Simulation summary

Compound & Symmetry & System & Theory & Remark & Defect formation energy [eV] \\
\hline
ScTi5N6 & C2/m & neutral N vacancy (site 1 of 2), 36-atom cell, from the pure elements & DFT (LDA) & doubtful: it includes the strain energy of another functional's geometry & 3.5 \\